{"formula": "cubic Y2O3", "sg": "Ia-3", "case": "oxygen vacancy complexed with an yttrium vacancy, charge -1, on the Y site with 6 O at 2.25 to 2.33 Å, atom: O with 3 Y at 2.12 to 2.21 Å, 2.6 Å from the defect", "xc": "r²SCAN", "O Bader charge q (ground state) [e]": -1.42, "change in O Bader charge relative to the perfect crystal [e]": 0.05}
{"formula": "Si(110) with an overlayer of SiO2 (model 2)", "case": "Si atom (bonded to 2 O at 1.64 Å and 2 Si at 2.34 Å; 1.5 Å into the Si from the interface) in a stack", "xc": "PBEsol ΔSCF on HSE06 geometries", "remark": "atoms' shifts narrowly missed their lab check; one small model of the interface; the frozen core made Si's shifts 12% too large in test molecules", "Si 2p core-level shift with respect to the mean binding energy in the silicon interior [eV]": 1.55, "initial-state Si 2p CLS (vs. Si interior average) [eV]": 0.86, "final-state (relaxation) component of the Si 2p chemical shift referenced to the mean peak position inside the silicon [eV]": 0.69}
{"formula": "NiSi", "sg": "Pnma", "case": "substrate-free layer, 1.17 nm thick, parallel to the (010) plane, 7-atomic-layer slab, ordered N adsorption on the top side at a coverage of 3.5 × 10¹⁴ atoms/cm²", "xc": "PBEsol on rescaled r2SCAN geometries", "remark": "not checked against measurements", "surface binding energy per adsorbed N atom with respect to ½ N2 (negative if favourable, not ZPE-corrected) [eV]": -1.16}
{"formula": "monoclinic Hf0.5Zr0.5O2, space group P21/c, with Ge substituted on 6.25% of the cation sublattice", "case": "polar-phase (111) in-plane lattice, ε∥ = +2%, this phase in its lowest-energy epitaxial orientation, single quasirandom Hf15Zr15Ge2O64 supercell", "xc": "GGA-PBEsol", "remark": "not checked against measurements", "energy above the polar Pca2_1 film [meV per formula unit]": -7.5}
{"formula": "In-Ga-Zn oxide (amorphous, 3:1:2 metal atomic ratio)", "case": "In atom (with a share of the trapped electrons; neighbours O at 2.14, 2.15, 2.19, 2.25 and 2.41 Å; nearest metal In at 2.85 Å; 1.7 Å from the defect) at an O vacancy (charge 0; the missing O was bonded to 2 In, 1 Ga and 1 Zn; nearest metals In at 1.5 Å, In at 1.7 Å, Ga at 2.3 Å, Zn at 2.9 Å and Ga at 3.4 Å)", "xc": "LAK ΔSCF on r2SCAN geometries", "remark": "not checked against measurements; a learned potential made the glass; includes a lasting rearrangement of the glass", "In 3d binding energy relative to the average for indium in the defect-free film [eV]": -0.33}
{"formula": "Ru(10-11) with an adsorbed PhEt layer", "case": "0.93 nm² cell, PhEt: ethylbenzene", "xc": "rev-vdW-DF2", "remark": "not checked against measurements", "E_ads per adsorbate at 1.1 nm⁻² (average, negative = bound) [eV]": -2.81, "E_ads per adsorbate at 2.2 nm⁻² (average, negative = bound) [eV]": -2.36, "E_ads per adsorbate at 3.2 nm⁻² (average, negative = bound) [eV]": -1.58}
{"formula": "alpha-MoSi2", "sg": "I4/mmm", "case": "germanium-on-silicon substitution", "xc": "r²SCAN", "remark": "not checked against measurements", "Ω_rel [Å^3]": 2.5, "strain derivative of the formation energy under tensile biaxial strain in the (001) plane [meV/%]": -49, "strain coefficient of the formation energy for uniaxial stress along [100], tension positive [meV/%]": -19}
{"formula": "otherwise H-passivated C(111) diamond surface", "case": "reaction C2H4(g) → C2H4* (addition to dangling bonds; one C atom bonds to the bare site) at a bare C atom, neighbouring C atom carrying H, lateral cell area 0.88 nm²", "xc": "r2SCAN+rVV10", "TS distance between the two C atoms that become bonded [Å]": 2.28, "lower bound on the imaginary frequency of the transition state [cm-1]": 304}
{"formula": "aqueous SiH2(SiH3)-H + OH⁻ reaction (Si-H cleavage, Si cluster model)", "case": "explicit solvation by 3 further H2O, 1 mol dm⁻³ etchant, by an associative mechanism", "xc": "ωB97M-V/C-PCM//B3LYP-D4", "remark": "this method missed its lab check", "free energy of the pre-reaction complex with respect to the isolated reactants at 25 °C [kJ mol⁻¹]": 35.3, "Gibbs free energy of the first transition state (Si-O bond formation) relative to the separated reactants at 25 °C [kJ mol⁻¹]": 43.0, "Gibbs free energy at 25 °C of adduct intermediate Int1 referenced to the infinitely separated reactants [kJ mol⁻¹]": 29.5, "G(TS2) − G(separated reactants) for the Si–H bond-breaking step at 25 °C [kJ mol⁻¹]": 62.9, "relative Gibbs energy ΔG of INT2 (bond cleaved, incoming group bound to the central atom, 25 °C, separated reactants as zero) [kJ mol⁻¹]": 51.1, "G(product complex) − G(separated reactants) at 25 °C [kJ mol⁻¹]": -61.9}
{"formula": "180° ferroelectric domain wall lying in the (31-40) plane of wurtzite ZnO", "case": "IDB* wall with one kink per 3.5 unit cells, moving by kink propagation, +2% biaxial strain in the basal plane", "xc": "LDA on r2SCAN+rVV10 geometries", "remark": "not checked against measurements", "domain wall formation energy (DWE) [mJ/m²]": 180.1, "domain-wall motion barrier per unit wall area [mJ/m²]": 52.2}
{"formula": "a 3-atom Ir cluster on monolayer h-BN", "case": "lowest form found, unreacted with the surface", "xc": "r2SCAN+rVV10", "remark": "this method missed its lab check", "energy gain per atom on clustering of isolated adatoms (positive if clustering is favorable) [eV]": 2.30, "ΔE for detaching one adatom to infinite separation on the surface [eV]": 3.68, "excess energy per atom relative to the bulk metal [eV]": 4.22, "binding energy per atom relative to free atoms (positive = bound) [eV]": 3.36}
{"formula": "Mo_2 cluster on 1L-WS2", "case": "unreacted adsorbed state", "xc": "GGA-PBEsol", "remark": "the same calculation in r2SCAN+rVV10 missed its lab check", "energy of the heaped or upright form less the flat-lying form [eV]": 0.31}
{"formula": "bare anatase TiO2(001)", "case": "etch step CH3F(g) → CH3 (on 1 O) + F (on 1 Ti) (CH3F breaking its C-F bond), 1.28 nm² cell", "xc": "r2SCAN+rVV10", "remark": "not checked against measurements", "pre-reaction adsorption energy, negative for a bound state [eV]": -0.71, "energy change from the separated reactants to the product [eV]": -2.58}
{"formula": "4H-SiC", "sg": "P63mc", "case": "boron-on-carbon substitution complexed with the hydrogen interstitial, 4H polytype, charge -1, spin 1/2, on the quasi-cubic site of C, about Cs symmetry, nucleus: H with 1 B at 1.31 Å and 2 Si at 1.68 to 1.70 Å, part of the defect and with the most spin", "xc": "HSE", "remark": "this charge is never the stable one", "weakest principal component of the ¹H hyperfine interaction [MHz]": 156, "middle principal ¹H HFC value by magnitude [MHz]": 159, "strongest principal component of the ¹H hyperfine interaction [MHz]": 178}
{"formula": "SiO2 on InGaZnO4 (both amorphous, model 2)", "case": "O atom (bonded to 1 Si at 1.61 Å, 1 Zn at 1.96 Å and 1 In at 2.31 Å; 0.1 Å into the amorphous SiO2 from the interface) in a stack", "xc": "HSE", "remark": "one small model of the interface", "oxygen partial atomic charge (IAO scheme, ground state) [e]": -1.03}
{"formula": "hydrogenated amorphous SiC with 42 atomic percent hydrogen (simulated as Si40C44H60)", "case": "reaction Si-H + H2 → Si-H + H2 of one molecule with one Si-H bond, for the bond with the lowest-energy transition state found", "xc": "PBE0-D3(BJ) on r2SCAN+rVV10 geometries", "remark": "barely checked against measurements; the glass is a bond-switching model; probably about 0.2 eV too low, to judge by coupled cluster on molecules", "barrier to reaction from the molecule's energetically most favourable state beside the bond [eV]": 2.35}
{"formula": "gaseous BMe2(OAc)⁻", "case": "doublet, anion of: (acetato)dimethylborane", "xc": "ωB97X-D3(BJ)", "remark": "the ion is at best metastable", "Hirshfeld charge of the boron atom [e]": 0.11, "stockholder (Hirshfeld) charge on each methyl ligand [e]": -0.21, "Hirshfeld charge on the acetato ligand [e]": -0.69, "unpaired spin population on boron from Hirshfeld analysis": 0.02, "Hirshfeld spin population on each methyl ligand": 0.02, "Hirshfeld spin population on the acetato ligand": 0.95}
{"formula": "silicon (100)-(2×1) surface, dimer dangling bonds each saturated by one H", "case": "reaction Si-H* + Zr(NMe2)4 → Si-Zr(NMe2)3* + HNMe2 (ligand exchange on a hydrogen-ended surface), 1.18 nm² slab cell", "xc": "HSE06-D3(BJ)//r2SCAN+rVV10", "remark": "not checked against measurements", "adsorption energy prior to reaction, negative for binding [eV]": -0.81, "energy of reaction between isolated reactants and isolated products [eV]": -0.52, "energy of the adsorbed products relative to the separated reactants, before desorption [eV]": -0.96, "desorption energy E_des (gaseous product) [eV]": 0.44}
{"formula": "the aqueous cleavage of the Ge-O bond of Ge(OH)2F-OSiH3 (a cluster model of SiGe's oxide) by HF2⁻", "case": "3 further explicit waters, etchant at 1 mol/L, an alternative to the lowest path found, associative path", "xc": "PBE0-D3(BJ)/SMD//B3LYP-D4", "remark": "this method missed its lab check", "effective activation Gibbs energy at 25 °C (maximum rise above the lowest preceding minimum, reactants included) [kJ mol⁻¹]": 37.7}
{"formula": "NbO(OH)3(g) dissociating to NbO(OH)2(g) and OH(g)", "xc": "PBE0-D3(BJ)//ωB97X-D3(BJ)", "remark": "not checked against measurements", "BDE(0 K) [eV]": 5.00}
{"formula": "gaseous ZrF4(OMe2)", "case": "name: (dimethyl ether)tetrafluorozirconium", "xc": "ωB97M-V//ωB97X-D3(BJ)", "remark": "the ion is at best metastable", "Zr 4d weight in the excess-electron MO of the relaxed anion [%]": 62, "Zr 5s weight in the excess-electron MO of the relaxed anion [%]": 25, "F 2p weight in the excess-electron MO of the relaxed anion [%]": 6, "excess-electron orbital weight outside the occupied free-atom shells (relaxed anion) [%]": 5, "excess-electron orbital RMS radius (optimised anion) [Å]": 1.8}
{"formula": "gas-phase dissociative electron attachment e⁻ + SiH(OMe) → SiH⁻ + OCH3", "xc": "ωB97M-V//ωB97X-D3(BJ)", "remark": "not checked against measurements", "thermodynamic threshold (T = 0 K) [eV]": 3.53}
{"formula": "Li7Ge2", "sg": "Cmmm", "case": "relaxed using the r2SCAN functional, c the shortest axis and b the longest", "xc": "HSE06 + Boltzmann transport with a constant mean free path", "remark": "the same calculation in r2SCAN missed its lab check; so anisotropic that a polycrystal's value can lie far from the mean", "ordinary low-field Hall coefficient RH for B ∥ a at 295 K (negative for electrons) [×10⁻¹⁰ m³/C]": -13.8, "low-field Hall coefficient R0 for H ∥ b at T = 295 K [×10⁻¹⁰ m³/C]": -8.52, "normal Hall coefficient at 295 K in a weak magnetic field parallel to c (negative for n-type conduction) [×10⁻¹⁰ m³/C]": 13.1, "directionally averaged low-field Hall coefficient R0 at T = 295 K [×10⁻¹⁰ m³/C]": -3.10}
{"formula": "a-InGaZnO4 model prepared by cooling at 3 K/ps", "case": "Ga atom (bonded to 5 O; 3.83 Å from the defect) at an O vacancy holding one H (charge +1; as H on metal; the missing O was bonded to 3 In; nearest metals In at 1.9 Å, In at 2.2 Å, In at 2.3 Å, Ga at 2.9 Å and Ga at 3.5 Å)", "xc": "HSE06 on r2SCAN geometries", "remark": "such values missed their lab check; a learned potential made the glass", "C_Q(⁷¹Ga) [MHz]": 5.0}